At the rVV10 level, an ultrathin sheet of VHf3S4Se4 (Pm, monoclinic) (1 ML) shows a cleavage energy of 0.41 J/m^2.
At the r2SCAN+D3(BJ) level, a sheet of V2MoTe6 (C2/m) (1 layer) shows a cleavage energy of 0.45 J/m^2.